K (100) (Im-3m) grown on Na (100) (Im-3m) | r²SCAN+rVV10 | work of separation per unit area 0.280 J/m² | shortest interfacial contact distance 3.62 angstrom | interfacial contact potential -0.460 eV
P4/mmm Sr2Nb5O9(001) on P4/nmm BaHfN2(001) | r²SCAN+rVV10 | shortest interfacial contact distance 2.17 angstrom | interface dipole potential 2.23 eV
Sr6CaH12 in No. 148 | r2SCAN | ρ_calc 2.81 g/cm3 | E_hull (compound itself excluded from the hull) 61 meV atom⁻¹ | E_coh per atom 2.72 eV atom⁻¹ | density of states at the Fermi level 0.23 per eV per atom
KH (100) (Fm-3m) deposited on SnO2 (100) (P42/mnm), fit 3 | r²SCAN+rVV10 with HSE06 band edges | valence band offset (KH relative to SnO2) 2.75 eV | conduction band offset (KH relative to SnO2) 4.40 eV
PtGe (101) (Pnma) contact to BeSiN2 (010) (Pna21), fit 2 | r²SCAN+rVV10 with HSE06 band edges (remark: this method failed a lab check: a barrier's change between two metals on one substrate) | electron Schottky barrier 3.49 eV | hole Schottky barrier 3.02 eV
BaTiO3 (11-20) (R3m) grown on InGaN2 (100) (Pmc21) [wurtzite (11-20)] | r²SCAN+rVV10 | work of separation per unit area 1.41 J/m² | shortest interfacial contact distance 1.89 angstrom
Ga2Te5 (121) (I4/m) grown on CuInSe2 (110) (I-42d), fit 2 | r²SCAN+rVV10 | work of separation per unit area 0.381 J/m² | shortest interfacial contact distance 2.45 angstrom | interface dipole potential -0.0768 eV
Zr3Ge (110) (P42/n) contact to MoO3 (100) (Pnma) | r²SCAN+rVV10 with HSE06 band edges (remark: this method failed a lab check: a barrier's change between two metals on one substrate) | electron Schottky barrier 0.0760 eV | hole Schottky barrier 3.13 eV
Pnma Sb2Se3(100) on Pmc21 AlInN2(100) [wurtzite (11-20)] | r²SCAN+rVV10 | work of separation per unit area 1.01 J/m² | shortest interfacial contact distance 2.14 angstrom | interface dipole potential 0.160 eV
P63/mmc WSe2(0001) on P2/c YTaO4(001) | r²SCAN+rVV10 | work of separation per unit area 0.330 J/m² | shortest interfacial contact distance 3.07 angstrom | interface dipole potential -0.150 eV
NiGe (101) (Pnma) grown on Ba2ZnBi2 (110) (Ibam) | r²SCAN+rVV10 (remark: this method failed a lab check: work of separation) | work of separation per unit area 1.29 J/m²
SrS2 (001) (I4/mcm) deposited on PbSe (100) (Fm-3m) | r²SCAN+rVV10 with HSE06 band edges | valence band offset (SrS2 relative to PbSe) 0.507 eV | conduction band offset (SrS2 relative to PbSe) 2.57 eV
NbFeSb (100) (F-43m) deposited on PbZrO3 (001) (Pbam) | r²SCAN+rVV10 with HSE06 band edges | valence band offset (NbFeSb relative to PbZrO3) 1.76 eV | conduction band offset (NbFeSb relative to PbZrO3) -0.518 eV
P63/mmc Re(10-10) on I41/a CaWO4(001) | r²SCAN+rVV10 | shortest interfacial contact distance 2.00 angstrom | interface dipole potential 0.489 eV
W2C (010) (Pbcn) grown on KAgO (110) (I4/mmm) | r²SCAN+rVV10 | shortest interfacial contact distance 1.78 angstrom | interface dipole potential 2.23 eV
CaHCl (001) (P4/nmm) grown on Ba2CaWO6 (110) (I4/m) | r²SCAN+rVV10 | work of separation per unit area 0.288 J/m² | shortest interfacial contact distance 3.08 angstrom | interface dipole potential 0.104 eV
NiAl (110) (Pm-3m) grown on Al2O3 (100) (C2/m) | r²SCAN+rVV10 | shortest interfacial contact distance 2.11 angstrom | interface dipole potential 1.04 eV
ZnS (110) (F-43m) grown on Cu3NbS4 (110) (P-43m) | r²SCAN+rVV10 | shortest interfacial contact distance 2.19 angstrom
Gd2BiO2 (001) (I4/mmm) grown on AlSb (100) (F-43m) | r²SCAN+rVV10 | shortest interfacial contact distance 3.11 angstrom | interface dipole potential 0.0678 eV
Mg4Ta2O9 (0001) (P-3c1) deposited on Sb2Te3 (0001) (R-3m) | r²SCAN+rVV10 with HSE06 band edges | valence band offset (Mg4Ta2O9 relative to Sb2Te3) -0.882 eV | conduction band offset (Mg4Ta2O9 relative to Sb2Te3) 4.79 eV
WSi2N4/HfSSe bilayer | r²SCAN+rVV10 with HSE06 band edges (remark: this method failed a lab check: barrier for holes) | valence band offset (HfSSe relative to WSi2N4) -0.532 eV
Fm-3m K2SiF6(110) on Fd-3m MgAl2O4(110) | r²SCAN+rVV10 with HSE06 band edges | valence band offset (K2SiF6 relative to MgAl2O4) -3.63 eV | conduction band offset (K2SiF6 relative to MgAl2O4) -0.698 eV
P63/mmc C(0001) on Cccm SrGa2Te4(110), fit 2 | r²SCAN+rVV10 with HSE06 band edges (remark: this method failed a lab check: a barrier's change between two metals on one substrate) | electron Schottky barrier -0.0394 eV | hole Schottky barrier 0.886 eV
Pnma Ir2Si(010) on Fm-3m GeTe(110) | r²SCAN+rVV10 with HSE06 band edges (remark: this method failed a lab check: a barrier's change between two metals on one substrate) | electron Schottky barrier 0.568 eV | hole Schottky barrier -0.286 eV
Sn (100) (I41/amd) grown on GeTe (110) (Fm-3m) | r²SCAN+rVV10 (remark: this method failed a lab check: work of separation) | work of separation per unit area 0.623 J/m²
AlInAs2 (001) (P-4m2) [zincblende (100)] deposited on LaSF (001) (P4/nmm) | r²SCAN+rVV10 with HSE06 band edges | valence band offset (AlInAs2 relative to LaSF) 2.24 eV | conduction band offset (AlInAs2 relative to LaSF) 1.28 eV
Fm-3m PtIn2(111) on Fm-3m Rb2O(111), fit 3 | r²SCAN+rVV10 with HSE06 band edges (remark: this method failed a lab check: a barrier's change between two metals on one substrate) | electron Schottky barrier 2.02 eV | hole Schottky barrier 0.722 eV
PdSi deposited on AlGaSb2 (001) | r2SCAN | interfacial energy 0.365 J/m²
Hf(0001) on HfO2(100) (polar orthorhombic hafnia structure) | r²SCAN+rVV10 with HSE06 band edges | electron Schottky barrier 1.52 eV [experiment: Hf on HfO2: Schottky barrier for electrons = 2.15 eV (passive or anodic film on its parent metal, in electrolyte, internal photoemission)]
La8GeP5 in I-4 | r2SCAN | mean atomic volume 27 Å³ per atom
Ho (0001) (P63/mmc) grown on Th (111) (Fm-3m) | r²SCAN+rVV10 | work of separation per unit area 2.49 J/m² | shortest interfacial contact distance 3.51 angstrom | interfacial contact potential -0.173 eV
TaC (100) (Fm-3m) grown on Cu (100) (Fm-3m), fit 4 | r²SCAN+rVV10 | work of separation per unit area 2.44 J/m² | shortest interfacial contact distance 1.99 angstrom | interfacial contact potential -0.908 eV